Relaxed structures from a DFT study of interstitial O near the interface of amorphous Al2O3 on amorphous In3GaZn2O8

They can include metastable forms and reference structures, such as a clean host or a free molecule. Learned potentials proposed many of the starting structures, and made any amorphous part.

A periodic cell (Al52Ga10In30O159Zn20, charge -1, net moment 1 μB), relaxed in r2SCAN:
271
Lattice="11 0 0 0 11 0 0 0 26.1985" pbc="T T T"
O 0.275 10.085 0.208
O 5.3 7.05 0.277
O 7.454 9.423 0.319
In 8.091 3.589 0.404
In 2.39 3.668 0.614
Ga 5.41 5.167 0.733
Zn 6.862 0.236 0.781
Zn 3.528 0.337 0.757
O 5.841 3.178 1.035
O 9.08 5.254 1.022
In 3.335 7.46 1.116
O 1.222 7.757 1.143
In 9.354 9.136 1.108
O 3.624 5.21 1.337
In 0.024 6.027 1.429
O 9.056 2.293 1.67
Zn 10.931 2.352 1.677
O 3.212 9.685 1.733
O 3.215 2.023 1.899
Zn 1.271 9.771 1.976
O 0.902 3.962 2.258
O 5.813 0.13 2.413
O 9.553 7.557 2.442
O 6.16 5.289 2.487
O 0.792 0.783 2.62
O 8.847 10.547 2.605
In 5.276 2.14 2.761
Zn 8.543 5.843 2.807
O 6.763 6.604 2.799
O 3.918 7.295 3.12
Zn 4.164 5.211 3.371
Ga 2.296 1.531 3.491
Zn 8.835 2.796 3.508
O 0.601 6.516 3.64
In 4.258 9.475 3.562
Ga 10.258 0.051 3.69
O 0.284 9.46 3.7
O 7.116 2.035 3.894
O 9.405 4.566 4.041
In 7.255 10.8 4.15
O 4.683 3.514 4.191
Ga 10.282 7.781 4.176
O 3.541 0.389 4.289
In 0.651 4.444 4.321
Zn 2.347 7.122 4.335
O 6.08 9.105 4.419
O 10.007 1.612 4.596
O 2.692 5.285 4.794
O 1.761 2.593 4.899
In 6.507 7.123 4.865
O 8.632 7.244 5.106
O 2.989 8.714 5.248
Zn 1.26 9.538 5.425
O 8.974 10.255 5.496
In 6.312 2.953 5.609
O 6.861 5.087 5.683
Zn 4.372 0.541 6.042
O 6.443 0.6 6.028
O 10.941 8.139 5.965
In 8.982 5.04 6.114
In 3.143 3.913 6.204
O 0.136 4.877 6.31
O 5.146 6.963 6.412
In 9.128 1.141 6.476
Zn 1.189 1.614 6.55
O 4.532 2.413 6.623
O 8.12 3.043 6.768
In 8.995 8.504 6.916
O 1.251 10.691 6.921
Zn 0.433 6.581 7.117
In 3.878 8.323 7.196
Zn 5.873 5.464 7.37
O 10.618 2.028 7.523
O 4.335 10.363 7.631
O 9.417 6.463 7.706
O 2.13 2.868 7.754
O 1.817 7.784 7.938
O 7.22 8.79 7.988
In 6.454 10.802 8.036
O 4.18 4.723 8.113
Ga 0.965 9.499 8.265
O 8.383 0.601 8.399
In 4.003 2.564 8.717
O 10.201 9.185 8.826
O 5.954 1.742 8.946
In 7.789 2.807 8.883
O 6.855 4.842 8.958
In 0.385 3.043 9.121
Zn 8.669 5.623 9.286
O 4.391 8.092 9.307
O 9.461 3.874 9.752
Zn 2.298 7.531 9.883
In 6.583 8.188 9.924
O 1.829 9.68 9.896
In 3.97 10.162 9.918
O 3.235 1.122 10.037
In 4.83 5.218 10.087
In 9.253 0.088 10.21
O 6.103 10.241 10.229
O 10.835 1.377 10.421
O 1.824 3.752 10.431
O 8.52 7.221 10.445
Ga 10.176 8.068 10.378
Zn 1.469 0.453 10.707
O 0.546 6.921 10.675
O 4.636 3.266 10.752
O 7.957 1.699 10.916
Zn 5.968 1.682 10.953
O 3.216 6.315 11.098
O 6.038 6.501 11.186
Ga 2.998 2.745 11.581
O 9.88 9.528 11.559
In 9.267 2.955 11.886
In 1.432 5.313 11.893
O 3.747 9.544 12.038
Zn 7.878 6.388 12.168
In 4.509 7.488 12.321
O 2.098 1.291 12.36
O 10.84 4.027 12.514
O 5.288 1.237 12.696
O 7.994 4.541 12.682
O 6.274 8.585 12.689
Zn 5.544 10.357 12.761
O 2.891 4.068 12.875
O 10.025 1.41 13.348
Ga 9.931 8.95 13.326
O 8.711 7.548 13.536
Ga 0.847 1.435 13.656
In 2.463 9.467 13.664
O 0.63 8.369 13.764
O 3.406 7.529 14.022
O 0.933 5.655 14.085
Ga 5.87 2.011 14.228
Al 10.989 4.211 14.243
O 5.63 3.865 14.257
Al 7.433 4.182 14.301
Zn 3.793 4.459 14.419
O 7.68 2.404 14.501
In 7.147 8.543 14.587
O 1.306 10.929 14.607
O 6.354 10.492 14.663
O 0.969 2.867 14.796
O 9.391 9.908 14.844
Al 0.756 7.093 14.99
In 9.15 1.076 15.246
O 9.54 4.425 15.264
O 7.287 5.638 15.398
O 3.083 9.389 15.737
O 4.036 5.769 15.924
O 10.209 7.245 15.893
Al 3.639 7.637 15.865
O 5.625 7.661 15.926
O 5.229 1.564 15.959
Al 8.961 5.978 16.014
Al 6.141 0.062 16.295
O 3.008 3.543 16.336
O 1.928 6.916 16.259
Al 9.757 8.948 16.331
Al 1.826 10.512 16.299
Al 5.751 5.841 16.408
Al 1.254 2.646 16.568
O 8.071 8.425 16.632
O 10.418 2.043 16.737
Al 2.381 5.227 16.748
O 7.827 0.371 16.797
O 2.085 1.136 16.886
Al 4.519 2.852 16.993
O 0.28 9.698 16.951
O 0.673 4.35 17.061
O 5.705 4.171 17.246
Al 9.768 3.63 17.275
O 5.487 9.835 17.358
Al 6.506 8.269 17.481
O 8.872 5.208 17.613
O 8.03 2.89 17.73
O 3.872 7.748 17.896
O 6.584 6.402 17.978
Al 7.253 4.441 18.102
O 2.552 10.241 18.203
Al 7.873 1.254 18.326
Al 4.074 9.425 18.325
O 4.163 2.019 18.483
O 2.546 5.341 18.51
Al 2.504 1.124 18.733
Al 0.83 9.601 18.688
O 1.409 2.591 18.774
O 6.427 0.643 19.148
O 10.169 3.512 19.12
Al 1.065 4.396 19.061
Al 2.772 6.989 19.058
O 1.344 7.999 19.235
O 6.797 8.568 19.226
O 9.274 0.89 19.346
O 10.13 9.09 19.273
O 0.001 5.776 19.44
O 0.745 0.23 19.509
Al 10.827 1.869 19.455
Al 7.164 6.863 19.684
O 7.486 4.664 19.855
Al 9.391 5.04 19.895
Al 10.624 7.442 19.917
Al 5.013 1.522 19.986
O 8.869 6.812 20.036
O 4.485 9.522 20.053
Al 9.395 10.353 20.232
Al 6.274 9.985 20.273
O 3.261 0.905 20.445
O 3.466 6.768 20.68
O 1.746 4.315 20.908
O 5.955 6.339 20.877
O 5.856 2.827 20.963
O 7.887 10.212 21.041
O 0.334 1.917 21.224
Al 6.172 4.589 21.239
Al 0.865 0.215 21.401
O 5.525 0.375 21.395
O 1.949 9.832 21.502
Al 3.697 10.415 21.453
O 9.793 4.642 21.599
O 0.07 7.44 21.639
Al 2.859 5.458 21.672
Al 4.878 7.49 21.75
O 10.32 10.433 21.712
O 6.105 8.783 21.972
Al 1.245 3.094 22.073
O 4.277 4.542 22.241
Al 6.461 1.667 22.28
Al 1.615 8.18 22.387
Al 0.032 5.77 22.514
O 3.5 8.414 22.611
Al 7.491 9.595 22.636
O 8.109 2.294 22.685
O 7.15 4.838 22.768
O 1.813 6.311 22.817
O 2.628 2.381 22.978
Al 8.78 4.094 22.951
O 0.529 4.036 23.34
O 3.887 10.915 23.27
O 0.892 0.413 23.42
Al 10.38 10.041 23.415
Al 4.031 3.321 23.47
O 5.045 6.708 23.531
O 8.904 8.925 23.466
O 6.973 0.087 23.563
O 5.472 2.301 23.655
O 9.72 5.898 23.747
Al 2.535 0.824 23.841
O 0.652 8.823 23.859
Al 6.453 5.811 24.072
Al 4.038 8.009 24.232
Al 8.46 1.523 24.27
Al 5.329 10.836 24.3
Al 9.152 7.396 24.403
O 9.742 0.342 24.587
O 9.235 3.374 24.615
O 7.44 7.114 24.799
O 5.304 9.142 24.824
Al 10.955 3.852 24.975
O 3.879 3.369 25.253
O 2.702 8.02 25.336
Al 0.442 0.616 25.37
O 6.344 4.601 25.364
O 2.261 0.611 25.529
Al 5.564 2.532 25.525
O 7.355 1.803 25.637
Al 0.899 8.418 25.62
O 5.092 0.741 25.811
O 10.143 7.794 25.792
Al 6.448 8.201 25.814
O 0.396 2.344 25.885
O 0.878 4.975 25.958

A periodic cell (Al52Ga10In30O159Zn20), relaxed in r2SCAN:
271
Lattice="11 0 0 0 11 0 0 0 26.1985" pbc="T T T"
O 7.561 9.479 0.204
O 0.316 10.087 0.208
In 8.227 3.532 0.405
In 2.568 3.74 0.65
O 5.543 7.202 0.646
Zn 3.556 0.318 0.715
Zn 6.975 0.233 0.768
O 9.242 5.181 1.018
O 5.972 3.186 1.134
Ga 5.726 5.305 1.069
In 3.448 7.494 1.055
O 1.291 7.754 1.137
In 9.393 9.105 1.084
O 3.842 5.265 1.376
In 0.101 6.031 1.422
Zn 0.029 2.435 1.64
O 9.152 2.255 1.737
O 3.269 9.687 1.717
O 3.264 1.978 1.829
Zn 1.335 9.745 1.96
O 1.058 3.974 2.28
O 5.939 0.021 2.417
O 9.411 7.511 2.422
O 0.871 0.824 2.59
O 8.858 10.516 2.587
In 5.364 1.994 2.694
Zn 8.472 5.729 2.724
O 6.539 5.645 2.764
O 3.802 7.327 3.132
Zn 3.921 5.351 3.383
Ga 10.337 0.123 3.494
Ga 2.382 1.611 3.481
Zn 8.791 2.738 3.558
O 0.518 6.511 3.599
In 4.279 9.441 3.562
O 0.245 9.457 3.642
O 4.133 3.318 3.735
O 7.044 2.04 3.968
O 9.433 4.496 4.037
Ga 10.17 7.752 4.132
O 3.59 0.382 4.23
O 6.131 8.875 4.249
In 7.283 10.639 4.177
In 0.628 4.422 4.33
Zn 2.208 7.19 4.329
O 9.946 1.49 4.611
In 6.444 6.826 4.628
O 4.904 4.14 4.731
O 1.727 2.575 4.918
O 2.541 5.351 4.872
O 8.557 7.138 5.049
O 2.948 8.744 5.248
Zn 1.172 9.521 5.387
O 8.84 10.121 5.623
In 6.357 2.811 5.781
O 6.951 5.002 5.811
O 10.877 8.089 5.907
Zn 4.304 0.461 6.029
O 6.362 0.471 5.992
In 9.011 4.979 6.111
In 3.147 3.996 6.266
O 0.123 4.826 6.347
O 5.142 6.885 6.295
In 9.216 0.991 6.523
Zn 1.224 1.609 6.556
O 4.454 2.332 6.577
O 8.192 2.902 6.803
In 8.897 8.384 6.897
O 1.205 10.663 6.889
Zn 0.416 6.563 7.083
In 3.902 8.244 7.138
Zn 5.905 5.488 7.385
O 10.659 1.926 7.579
O 4.315 10.283 7.61
O 9.411 6.428 7.709
O 2.126 2.893 7.766
O 1.812 7.747 7.891
O 7.172 8.706 8.041
In 6.445 10.728 8.008
O 4.214 4.699 8.112
Ga 0.954 9.459 8.229
O 8.373 0.509 8.413
In 4.007 2.517 8.691
O 10.198 9.139 8.804
O 5.968 1.708 8.877
In 7.815 2.752 8.897
O 6.859 4.796 8.978
In 0.397 3.023 9.133
Zn 8.659 5.591 9.289
O 4.383 8.033 9.271
O 9.472 3.845 9.741
Zn 2.308 7.478 9.835
O 1.812 9.641 9.863
In 3.947 10.098 9.87
O 3.244 1.062 9.984
In 6.576 8.179 9.991
In 4.856 5.162 10.1
In 9.294 0.056 10.194
O 6.066 10.24 10.206
O 10.854 1.354 10.437
O 1.844 3.731 10.429
O 8.523 7.194 10.444
Ga 10.183 8.033 10.353
O 0.556 6.889 10.643
Zn 1.494 0.428 10.679
O 4.646 3.201 10.721
Zn 5.968 1.569 10.9
O 7.966 1.654 10.888
O 3.227 6.282 11.075
O 6.036 6.471 11.192
O 9.872 9.499 11.531
Ga 3.018 2.734 11.58
In 9.261 2.922 11.88
In 1.443 5.294 11.881
O 3.735 9.523 12.009
Zn 7.901 6.351 12.162
O 2.12 1.277 12.333
In 4.498 7.467 12.307
O 10.846 4.009 12.474
O 7.986 4.506 12.634
O 6.267 8.586 12.639
O 5.305 1.228 12.68
Zn 5.507 10.346 12.786
O 2.92 4.064 12.862
O 10.024 1.379 13.309
Ga 9.925 8.948 13.308
O 8.705 7.547 13.511
Ga 0.846 1.432 13.611
In 2.454 9.461 13.639
O 0.626 8.361 13.73
O 3.401 7.527 14.004
O 0.931 5.645 14.064
Ga 5.891 2.037 14.196
O 5.682 3.884 14.247
Al 10.966 4.212 14.203
Al 7.519 4.192 14.304
Zn 3.845 4.467 14.39
O 7.704 2.393 14.471
In 7.133 8.513 14.566
O 1.304 10.932 14.573
O 6.336 10.45 14.664
O 0.935 2.859 14.759
O 9.395 9.908 14.822
Al 0.752 7.089 14.963
O 9.459 4.463 15.121
In 9.155 1.065 15.222
O 7.279 5.688 15.36
O 3.074 9.393 15.712
Al 3.64 7.643 15.849
O 5.24 1.571 15.924
O 4.04 5.773 15.897
O 10.209 7.252 15.869
O 5.617 7.683 15.921
Al 8.957 5.986 15.978
O 1.923 6.911 16.236
Al 6.137 0.063 16.283
O 3.004 3.533 16.285
Al 9.758 8.955 16.317
Al 1.823 10.522 16.263
Al 5.758 5.856 16.386
Al 1.23 2.643 16.527
O 8.074 8.442 16.619
O 10.39 2.055 16.711
Al 2.365 5.204 16.683
O 7.822 0.387 16.785
O 2.07 1.14 16.867
O 0.281 9.726 16.927
Al 4.532 2.87 16.951
O 0.637 4.338 17.011
O 5.719 4.187 17.22
Al 9.764 3.612 17.337
O 5.487 9.85 17.384
Al 6.522 8.279 17.48
O 8.872 5.195 17.565
O 8.025 2.903 17.788
O 3.852 7.759 17.858
O 6.591 6.422 17.961
Al 7.245 4.467 18.113
O 2.578 10.262 18.212
Al 7.897 1.25 18.325
Al 4.075 9.415 18.334
O 4.189 2.046 18.449
O 2.53 5.318 18.439
Al 2.527 1.145 18.703
Al 0.819 9.64 18.665
O 1.415 2.6 18.76
Al 2.686 6.981 18.933
O 10.184 3.524 19.149
Al 1.079 4.399 19.065
O 6.447 0.64 19.15
O 1.306 8.024 19.157
O 6.799 8.574 19.236
O 9.302 0.911 19.349
O 10.125 9.122 19.254
O 0.018 5.788 19.433
O 0.771 0.24 19.529
Al 10.86 1.881 19.494
Al 7.182 6.842 19.685
O 7.467 4.766 19.867
Al 9.407 5.068 19.921
Al 10.633 7.469 19.897
Al 5.051 1.584 19.963
O 8.893 6.841 20.023
O 4.502 9.398 20.127
Al 9.439 10.381 20.243
Al 6.346 10.035 20.27
O 3.315 0.921 20.398
O 3.398 6.813 20.537
O 1.801 4.343 20.887
O 5.898 6.431 20.864
O 5.879 2.874 20.964
O 7.934 10.248 21.057
O 0.406 1.94 21.237
Al 6.103 4.676 21.313
Al 4.789 7.805 21.281
Al 0.918 0.227 21.436
O 5.535 0.405 21.371
O 2.041 9.856 21.529
Al 3.759 10.518 21.467
O 9.805 4.668 21.61
Al 2.904 5.529 21.631
O 0.108 7.468 21.614
O 10.377 10.435 21.711
O 6.125 8.823 21.962
Al 1.325 3.128 22.074
O 4.326 4.614 22.202
Al 6.477 1.712 22.296
Al 1.658 8.188 22.377
Al 0.066 5.788 22.508
O 3.584 8.297 22.57
Al 7.512 9.607 22.644
O 8.137 2.323 22.679
O 7.139 4.883 22.83
O 1.842 6.332 22.792
O 2.723 2.445 22.987
Al 8.787 4.137 22.967
O 0.591 4.068 23.329
O 3.941 10.938 23.279
O 0.965 0.456 23.395
Al 10.404 10.029 23.407
Al 4.104 3.427 23.503
O 8.934 8.926 23.454
O 6.983 0.11 23.551
O 5.551 2.412 23.679
O 9.761 5.911 23.747
Al 2.6 0.882 23.843
O 0.697 8.842 23.847
O 4.942 6.446 24.108
Al 8.521 1.543 24.249
Al 6.496 5.777 24.24
Al 4.09 7.924 24.198
Al 5.37 10.814 24.336
Al 9.188 7.405 24.403
O 9.793 0.342 24.553
O 9.303 3.382 24.596
O 7.495 7.135 24.829
O 5.331 9.112 24.813
Al 0.039 3.854 24.969
O 3.975 3.399 25.286
O 2.754 8.076 25.32
Al 0.483 0.619 25.352
O 2.297 0.622 25.514
O 7.434 1.795 25.643
Al 5.647 2.591 25.581
O 6.561 4.638 25.595
Al 0.958 8.431 25.611
O 5.159 0.767 25.825
O 10.211 7.784 25.782
Al 6.501 8.229 25.822
O 0.399 2.333 25.869
O 0.998 4.949 25.971

A periodic cell (Al52Ga10In30O159Zn20), relaxed in r2SCAN:
271
Lattice="11 0 0 0 11 0 0 0 26.1985" pbc="T T T"
O 0.32 10.084 0.199
O 7.49 9.423 0.286
In 8.141 3.56 0.422
O 5.445 7.077 0.509
In 2.454 3.685 0.597
Zn 6.885 0.216 0.779
Zn 3.563 0.337 0.758
Ga 5.49 5.168 0.773
O 5.863 3.125 1.054
O 9.169 5.209 1.053
In 3.412 7.46 1.097
O 1.282 7.756 1.147
In 9.378 9.124 1.089
O 3.687 5.209 1.342
In 0.084 6.034 1.419
Zn 10.982 2.41 1.64
O 9.111 2.269 1.692
O 3.255 9.688 1.735
O 3.258 2.025 1.901
Zn 1.317 9.735 1.957
O 0.968 3.984 2.26
O 5.85 0.104 2.432
O 9.582 7.561 2.447
O 0.836 0.807 2.573
O 6.204 5.21 2.553
O 8.874 10.525 2.603
In 5.311 2.119 2.776
Zn 8.616 5.822 2.815
O 6.822 6.511 2.872
O 3.942 7.291 3.13
Zn 4.192 5.195 3.369
Ga 2.332 1.536 3.474
Zn 8.87 2.776 3.523
Ga 10.329 0.092 3.575
In 4.301 9.464 3.554
O 0.624 6.528 3.655
O 0.315 9.482 3.689
O 7.153 2.014 3.906
O 9.455 4.535 4.062
O 4.695 3.487 4.215
Ga 10.301 7.797 4.178
In 7.295 10.773 4.165
O 3.548 0.374 4.288
In 0.686 4.455 4.321
Zn 2.376 7.123 4.321
O 6.107 9.084 4.437
O 10.029 1.557 4.599
O 2.724 5.285 4.801
O 1.778 2.586 4.884
In 6.538 7.104 4.886
O 8.664 7.22 5.117
O 3.017 8.711 5.253
Zn 1.289 9.543 5.407
In 6.343 2.927 5.616
O 8.924 10.207 5.57
O 6.893 5.061 5.711
Zn 4.383 0.529 6.035
O 6.44 0.587 6.022
O 10.961 8.152 5.964
In 9.015 5.02 6.121
In 3.18 3.882 6.173
O 0.17 4.872 6.318
O 5.178 6.948 6.429
In 9.166 1.097 6.48
Zn 1.21 1.608 6.533
O 4.56 2.396 6.632
O 8.155 3.007 6.763
In 9.005 8.482 6.927
O 1.273 10.689 6.91
Zn 0.46 6.584 7.095
In 3.904 8.313 7.186
Zn 5.893 5.438 7.378
O 10.642 2.02 7.509
O 4.352 10.35 7.624
O 2.156 2.86 7.732
O 9.443 6.45 7.71
O 1.843 7.779 7.921
O 7.231 8.769 8.006
In 6.474 10.786 8.02
O 4.201 4.713 8.12
Ga 0.985 9.49 8.243
O 8.404 0.576 8.399
In 4.022 2.561 8.713
O 10.225 9.175 8.812
O 5.975 1.73 8.935
In 7.809 2.786 8.871
O 6.878 4.819 8.964
In 0.414 3.033 9.103
Zn 8.686 5.607 9.284
O 4.403 8.091 9.303
O 9.482 3.855 9.723
Zn 2.322 7.528 9.866
In 6.596 8.192 9.939
O 1.848 9.67 9.875
In 3.99 10.156 9.904
O 3.261 1.111 10.023
In 4.854 5.198 10.092
In 9.285 0.086 10.2
O 6.119 10.243 10.209
O 10.871 1.361 10.389
O 1.859 3.744 10.403
O 8.535 7.216 10.428
Ga 10.192 8.057 10.359
O 0.566 6.918 10.65
Zn 1.5 0.442 10.687
O 4.659 3.249 10.748
Zn 5.987 1.649 10.939
O 7.978 1.677 10.893
O 3.235 6.308 11.082
O 6.047 6.505 11.168
O 9.878 9.524 11.531
Ga 3.018 2.737 11.571
In 9.267 2.953 11.859
In 1.454 5.307 11.865
O 3.752 9.551 12.025
Zn 7.894 6.377 12.149
O 2.111 1.286 12.341
In 4.514 7.495 12.303
O 10.86 4.019 12.449
O 7.975 4.523 12.607
O 5.31 1.241 12.691
O 6.277 8.592 12.659
Zn 5.534 10.36 12.795
O 2.904 4.063 12.858
O 10.016 1.391 13.298
Ga 9.927 8.959 13.306
O 8.712 7.555 13.503
Ga 0.835 1.434 13.612
In 2.458 9.47 13.643
O 0.627 8.371 13.732
O 3.405 7.534 13.999
O 0.932 5.654 14.052
Ga 5.886 2.056 14.207
O 5.681 3.902 14.239
Al 10.967 4.22 14.178
Al 7.528 4.207 14.283
Zn 3.844 4.486 14.369
O 7.698 2.408 14.474
In 7.138 8.511 14.574
O 1.298 10.936 14.578
O 6.341 10.453 14.67
O 0.925 2.867 14.752
O 9.393 9.913 14.822
Al 0.747 7.093 14.957
O 9.449 4.48 15.064
In 9.139 1.068 15.211
O 7.277 5.697 15.349
O 3.061 9.388 15.719
Al 3.633 7.638 15.846
O 5.232 1.571 15.926
O 4.033 5.767 15.892
O 10.203 7.252 15.865
O 5.609 7.679 15.922
Al 8.96 5.975 15.96
O 1.916 6.902 16.232
Al 6.129 0.06 16.287
O 2.991 3.526 16.288
Al 9.751 8.955 16.314
Al 1.809 10.518 16.269
Al 5.754 5.85 16.374
Al 1.22 2.639 16.515
O 8.066 8.449 16.62
O 10.38 2.049 16.7
Al 2.358 5.197 16.682
O 7.816 0.384 16.785
O 2.054 1.137 16.874
O 0.269 9.722 16.935
Al 4.519 2.866 16.952
O 0.624 4.323 17.025
O 5.713 4.179 17.208
Al 9.758 3.588 17.359
O 5.475 9.844 17.383
O 8.868 5.172 17.54
Al 6.513 8.273 17.476
O 8.018 2.886 17.796
O 3.842 7.748 17.857
O 6.592 6.41 17.95
Al 7.241 4.455 18.096
O 2.565 10.254 18.216
Al 7.888 1.234 18.33
Al 4.063 9.403 18.333
O 2.521 5.307 18.44
O 4.181 2.037 18.45
Al 2.518 1.137 18.705
Al 0.807 9.627 18.672
O 1.403 2.583 18.783
Al 2.677 6.97 18.933
Al 1.069 4.385 19.063
O 6.439 0.615 19.15
O 10.17 3.505 19.162
O 1.295 8.007 19.156
O 6.79 8.558 19.232
O 10.116 9.106 19.267
O 9.291 0.897 19.359
O 0.002 5.771 19.43
O 0.753 0.221 19.545
Al 10.85 1.863 19.511
Al 7.17 6.827 19.677
O 7.46 4.747 19.85
Al 9.396 5.052 19.929
Al 10.623 7.451 19.9
Al 5.043 1.556 19.958
O 8.88 6.823 20.027
O 4.489 9.371 20.127
Al 6.335 10.008 20.271
Al 9.432 10.367 20.255
O 3.309 0.897 20.393
O 3.381 6.798 20.54
O 5.881 6.404 20.843
O 1.778 4.328 20.888
O 5.888 2.835 20.951
O 7.922 10.226 21.06
O 0.385 1.916 21.257
Al 6.093 4.642 21.273
Al 4.777 7.777 21.288
Al 0.902 0.205 21.448
O 5.519 0.37 21.368
O 2.021 9.835 21.531
Al 3.74 10.49 21.463
O 9.793 4.648 21.616
Al 2.893 5.507 21.624
O 0.102 7.441 21.616
O 10.359 10.421 21.733
O 6.122 8.788 21.958
Al 1.311 3.109 22.074
O 4.312 4.567 22.16
Al 6.467 1.666 22.289
Al 1.648 8.166 22.382
Al 0.061 5.766 22.515
O 3.569 8.284 22.573
Al 7.505 9.577 22.644
O 8.126 2.28 22.683
O 7.145 4.854 22.772
O 1.84 6.307 22.796
Al 8.765 4.073 22.94
O 2.706 2.412 22.972
O 0.576 4.044 23.328
O 3.917 10.903 23.277
O 0.959 0.427 23.428
Al 10.396 10.015 23.431
O 6.96 0.07 23.548
Al 4.087 3.4 23.474
O 8.923 8.91 23.474
O 5.519 2.366 23.651
O 9.781 5.894 23.773
Al 2.598 0.865 23.859
O 0.684 8.815 23.852
O 4.932 6.404 24.007
Al 6.494 5.758 24.157
Al 4.072 7.873 24.199
Al 8.508 1.533 24.274
Al 5.349 10.747 24.316
Al 9.187 7.384 24.416
O 9.783 0.336 24.576
O 9.263 3.367 24.598
O 7.486 7.091 24.818
O 5.326 9.053 24.801
Al 10.982 3.876 24.956
O 3.938 3.379 25.259
O 2.744 8.036 25.329
Al 0.485 0.624 25.359
O 2.303 0.654 25.543
Al 5.609 2.508 25.53
O 6.505 4.555 25.464
O 7.401 1.771 25.645
Al 0.953 8.416 25.615
O 5.127 0.707 25.794
O 10.192 7.788 25.8
Al 6.479 8.166 25.826
O 0.412 2.357 25.865
O 0.931 4.974 25.951
